First-principles data

amorphous HfO₂/amorphous Al₂O₃ heterostructure, O atom (bonded to 1 Al at 1.83 Å and 2 Hf at 2.06 to 2.12 Å; 1.6 Å from the defect's centre; 1.3 Å into the amorphous HfO2 from the interface) at an O vacancy (charge +2; 1.7 Å into the amorphous HfO2 from the interface) in a stack by HSE06 ΔSCF (remark: atoms' shifts narrowly missed their lab check; one small model of the interface; includes a wider rearrangement of the stack) => core-level O 1s binding-energy shift (relative to the same atom without the defect) 0.34 eV
bare CoSi2(111), ending in a Si-Co-Si trilayer, O atom (in OH; bonded to H, and to Si and Co of the surface; donating an H bond to O) of reacted H2O2 (split into OH (on Si) and OH (on Co and Si)), coverage 0.91 per nm² by RPBE ΔSCF on r²SCAN+rVV10 geometries (remark: not checked against measurements; other products may be lower) => core-level O 1s binding-energy shift (relative to O bonded to H and O in gaseous H2O2, after adding the adsorbate-free surface's work function) -4.09 eV
bare NiSi(010), in the setting Pnma, whose b is the shortest axis, O atom (bonded to C and Si, and to Si of the surface) of intact adsorbed SiMe3(OMe), coverage 0.89 per nm² by PBEsol ΔSCF on r²SCAN+rVV10 geometries (remark: not checked against measurements; the thin slab distorts; the surface is metastable, as it has a lower form) => core-level O 1s binding-energy shift (relative to O bonded to C and Si in gaseous SiMe3(OMe), after adding the adsorbate-free surface's work function) 0.91 eV
amorphous Ga-Zn-O with Ga:Zn = 1:1, O atom (of a hydroxyl; neighbours Ga at 1.85 Å (which has 4 O), Ga at 1.88 Å (4 O); H at 1.028 Å; 1.03 Å from the defect) at interstitial H (charge +1; as a hydroxyl; nearest metals Ga at 2.4 Å, Ga at 2.5 Å, Ga at 2.5 Å, Zn at 2.6 Å and Zn at 2.7 Å) by HSE06 ΔSCF on r²SCAN geometries (remark: a learned potential made the glass; without the cell's charged background, about 0.2 eV higher per unit of positive charge) => core-level O 1s binding-energy shift (relative to its element's mean in the defect-free film) 2.05 eV
α-cristobalite SiO2(101) with 4.9 single silanols per nm², O atom (in AlCl3HHfO2; bonded to H and Al; accepting an H bond from O) of the adsorbed product of the step Al-O-H* + HfCl4 → Al-O-HfCl3* + HCl (earlier: AlMe3 monomer binds at O-H and loses Me as CH4, then H2O replaces the grafted group's Me with OH, releasing CH4 (twice)), coverage 0.61 per nm² by r²SCAN ΔSCF on r²SCAN+rVV10 geometries (remark: not checked against measurements; the product may have lower forms) => core-level O 1s binding-energy shift (relative to O bonded to 2 H in gaseous H2O) -2.08 eV, initial-state part of the O 1s shift (relative to O bonded to 2 H in gaseous H2O) -0.15 eV, final-state (screening) part of the O 1s shift (relative to O bonded to 2 H in gaseous H2O) -1.93 eV
low-density non-crystalline InGaZnO₄ (mass density 5.24 g/cm³), O atom (neighbours Ga at 1.85 Å (which has 4 O), Zn at 1.98 Å (4 O), In at 2.17 Å (6 O)), defect-free, quenched sample 8 by HSE06 ΔSCF on r²SCAN geometries (remark: not checked against measurements; a learned potential made the glass) => core-level O 1s binding-energy shift (relative to its element's mean in the defect-free film) -0.45 eV
amorphous In-Ga-Zn oxide (In:Ga:Zn = 4:2:3), O atom (neighbours Ga at 1.83 Å (which has 4 O), Ga at 1.93 Å (4 O), In at 2.20 Å (5 O); 3.68 Å from the defect) at interstitial H (charge -1; as H on metal; nearest metals Ga at 1.8 Å, In at 1.8 Å, Zn at 2.5 Å, In at 2.8 Å and Ga at 2.8 Å) by HSE06 ΔSCF on r²SCAN geometries (remark: not checked against measurements; a learned potential made the glass; usually not the lowest form at this charge; without the cell's charged background, about 0.2 eV higher per unit of positive charge) => core-level O 1s binding-energy shift (relative to its element's mean in the defect-free film) 0.32 eV
amorphous 2:2:1 indium-gallium-zinc oxide, O atom (neighbours In at 2.08 Å (which has 6 O), In at 2.13 Å (5 O), In at 2.14 Å (6 O), In at 2.55 Å (6 O); 2.46 Å from the defect) at interstitial H (charge -1; as H on metal; nearest metals In at 1.9 Å, In at 2.0 Å, Ga at 2.8 Å, Ga at 3.0 Å and In at 3.3 Å) by HSE06 ΔSCF on r²SCAN geometries (remark: not checked against measurements; a learned potential made the glass; usually not the lowest form at this charge; without the cell's charged background, about 0.2 eV higher per unit of positive charge) => core-level O 1s binding-energy shift (relative to its element's mean in the defect-free film) -0.80 eV
SiO₂ on the polar planes of SiC (4H polytype), O atom (bonded to 1 Si at 1.53 Å; 0.0 Å from the defect's centre; 3.4 Å into the amorphous SiO2 from the interface at the Si face (0001) of 4H-SiC) at an O dangling bond (backed by one Si) (charge -1; 3.4 Å into the amorphous SiO2 from the interface at the Si face (0001) of 4H-SiC) in a stack by HSE06 ΔSCF (remark: atoms' shifts narrowly missed their lab check; one small model of the interface) => core-level O 1s binding-energy shift (relative to the mean line inside the amorphous SiO2 without the defect) -5.27 eV
clean (110)-oriented GaAs surface, O atom (bonded to 3 Ga of the surface) of reacted O3 (split into O2 (on As and Ga) and O (on Ga)), coverage 0.74 per nm² by r²SCAN ΔSCF on r²SCAN+rVV10 geometries (remark: not checked against measurements; other products may be lower) => core-level O 1s binding-energy shift (relative to O bonded to O in gaseous O3) -6.29 eV, initial-state part of the O 1s shift (relative to O bonded to O in gaseous O3) -2.45 eV, final-state (screening) part of the O 1s shift (relative to O bonded to O in gaseous O3) -3.84 eV
amorphous 1:2:1 indium-gallium-zinc oxide, O atom (neighbours Ga at 1.95 Å (which has 5 O), Ga at 2.09 Å (5 O), In at 2.13 Å (4 O), In at 2.32 Å (6 O); 2.85 Å from the defect) at interstitial H (charge -1; as H on metal; nearest metals In at 1.8 Å, In at 2.6 Å, In at 3.2 Å, In at 3.4 Å and Ga at 3.4 Å) by LAK ΔSCF on r²SCAN geometries (remark: not checked against measurements; a learned potential made the glass; usually not the lowest form at this charge; without the cell's charged background, about 0.2 eV higher per unit of positive charge) => core-level O 1s binding-energy shift (relative to its element's mean in the defect-free film) -0.13 eV
amorphous HfO2 on amorphous InGaZnO4, O atom (bonded to 3 Ga at 1.87 to 1.92 Å; 3.0 Å from the defect's centre; 4.6 Å into the amorphous InGaZnO4 from the interface) at an O vacancy (charge +2; 6.5 Å into the amorphous InGaZnO4 from the interface) in a stack by r²SCAN ΔSCF on HSE06 geometries (remark: atoms' shifts narrowly missed their lab check; one small model of the interface) => core-level O 1s binding-energy shift (relative to the same atom without the defect) 0.23 eV
pristine (001) facet of m-HfO₂, O atom (in C5H7O2; bonded to C, and to Hf of the surface; accepting an H bond from O) of reacted acetylacetone (enol) (split into C5H7O2 (on Hf) and H (on O)), coverage 0.95 per nm² by r²SCAN ΔSCF on r²SCAN+rVV10 geometries (remark: not checked against measurements; the surface is metastable, as it has a lower form; other products may be lower) => core-level O 1s binding-energy shift (relative to O bonded to C in gaseous Hacac) 0.83 eV, initial-state part of the O 1s shift (relative to O bonded to C in gaseous Hacac) 2.13 eV, final-state (screening) part of the O 1s shift (relative to O bonded to C in gaseous Hacac) -1.30 eV
HfSiO4 (I41/amd), Y on Hf's site, charge -1, atom: O with 1 Si at 1.60 Å, 1 Hf at 2.17 Å and 1 Y at 2.22 Å, 2.2 Å from the defect by PBEsol ΔSCF on r²SCAN geometries (remark: such values missed their lab check) => core-level O 1s binding-energy shift (relative to the perfect crystal) -0.64 eV
amorphous In-Ga-Zn oxide (In:Ga:Zn = 2:1:1), O atom (neighbours In at 2.07 Å (which has 5 O), In at 2.11 Å (5 O), In at 2.18 Å (6 O)), defect-free, quenched sample 1 by LAK ΔSCF on r²SCAN geometries (remark: not checked against measurements; a learned potential made the glass) => core-level O 1s binding-energy shift (relative to its element's mean in the defect-free film) -0.49 eV
orthorhombic Hf0.5Zr0.5O2(100) on amorphous SiO2, O atom (bonded to 2 Hf at 2.03 to 2.17 Å and 1 Zr at 2.16 Å; 5.7 Å into the orthorhombic Hf0.5Zr0.5O2 from the interface) in a stack by PBEsol ΔSCF on HSE06 geometries (remark: atoms' shifts narrowly missed their lab check; one small model of the interface; the alloy is an ordered stand-in) => core-level O 1s binding-energy shift (relative to the mean line inside the orthorhombic Hf0.5Zr0.5O2) -0.22 eV, initial-state part of the O 1s shift (relative to the mean line inside the orthorhombic Hf0.5Zr0.5O2) -0.19 eV, final-state (screening) part of the O 1s shift (relative to the mean line inside the orthorhombic Hf0.5Zr0.5O2) -0.03 eV
amorphous In-Ga-Zn oxide (In:Ga:Zn = 5:1:3), O atom (neighbours Zn at 1.92 Å (which has 5 O), Zn at 2.04 Å (4 O), In at 2.17 Å (5 O), In at 2.18 Å (6 O); 2.52 Å from the defect) at interstitial H (charge -1; as H on metal; nearest metals In at 1.9 Å, In at 2.1 Å, Ga at 2.2 Å, Zn at 3.0 Å and Zn at 3.1 Å) by r²SCAN ΔSCF (remark: not checked against measurements; a learned potential made the glass; usually not the lowest form at this charge; without the cell's charged background, about 0.2 eV higher per unit of positive charge) => core-level O 1s binding-energy shift (relative to its element's mean in the defect-free film) -0.09 eV
amorphous Ga-Zn-O with Ga:Zn = 5:1, O atom (neighbours Ga at 1.85 Å (which has 4 O), Ga at 1.86 Å (4 O), Ga at 1.92 Å (4 O); 2.78 Å from the defect) at an O vacancy holding one H (charge +1; as H on metal; the missing O was bonded to 2 Ga and 2 Zn; nearest metals Ga at 1.9 Å, Zn at 2.0 Å, Zn at 2.3 Å, Ga at 2.4 Å and Ga at 3.2 Å) by r²SCAN ΔSCF (remark: not checked against measurements; a learned potential made the glass; without the cell's charged background, about 0.2 eV higher per unit of positive charge) => core-level O 1s binding-energy shift (relative to its element's mean in the defect-free film) 1.08 eV
amorphous 1:1:2 indium-gallium-zinc oxide, O atom (neighbours Ga at 1.86 Å (which has 4 O), Zn at 1.93 Å (4 O), Zn at 1.98 Å (4 O), Zn at 2.27 Å (4 O); 2.73 Å from the defect) at an O vacancy (charge 0; the missing O was bonded to 1 Ga and 2 Zn; nearest metals Ga at 1.5 Å, Zn at 1.6 Å, Zn at 1.7 Å, Zn at 3.2 Å and Ga at 3.3 Å) by LAK ΔSCF on r²SCAN geometries (remark: not checked against measurements; a learned potential made the glass) => core-level O 1s binding-energy shift (relative to its element's mean in the defect-free film) 0.13 eV
amorphous 1:1:4 indium-gallium-zinc oxide, O atom (neighbours Ga at 1.82 Å (which has 4 O), Zn at 1.94 Å (4 O), Zn at 2.08 Å (5 O)), defect-free, quenched sample 1 by HSE06 ΔSCF on r²SCAN geometries (remark: not checked against measurements; a learned potential made the glass) => core-level O 1s binding-energy shift (relative to its element's mean in the defect-free film) -0.19 eV
Si(001) with an overlayer of SiO₂, added O atom (bonded to 1 H at 0.96 Å and 1 Si at 1.64 Å with an angle of 119°; 0.6 Å into the amorphous SiO2 from the interface) at a Si dangling bond (backed by three Si, a model of the Pb1 centre) with added OH (charge 0; 0.5 Å into the amorphous SiO2 from the interface) in a stack by HSE06 ΔSCF (remark: atoms' shifts narrowly missed their lab check; one small model of the interface) => core-level O 1s binding-energy shift (relative to the mean line inside the amorphous SiO2 without the defect) -1.14 eV
Si(100)-(2×1) slab with one OH at the same end of every dimer in a row and one H at the opposite end, O atom (in C2H4O2; bonded to H and C) of reacted acetic acid (inserted into a surface Si-Si bond), coverage 0.85 per nm² by PBEsol ΔSCF on r²SCAN+rVV10 geometries (remark: not checked against measurements; other products may be lower) => core-level O 1s binding-energy shift (relative to O bonded to H and C in gaseous AcOH) -2.75 eV
amorphous Al2O3 on amorphous InGaZnO4, O atom (bonded to 2 Ga at 1.83 to 1.91 Å and 1 Zn at 2.08 Å; 1.0 Å into the amorphous InGaZnO4 from the interface) in a stack by HSE06 ΔSCF (remark: atoms' shifts narrowly missed their lab check; one small model of the interface) => core-level O 1s binding-energy shift (relative to the mean line inside the amorphous InGaZnO4) 0.40 eV
bare (111)-oriented rhodium surface, O atom (bonded to C, and to Rh of the surface) of intact adsorbed EtCOOH, coverage 1.01 per nm² by RPBE ΔSCF on r²SCAN+rVV10 geometries (remark: not checked against measurements) => core-level O 1s binding-energy shift (relative to O bonded to C in gaseous EtCOOH, after adding the adsorbate-free surface's work function) -0.92 eV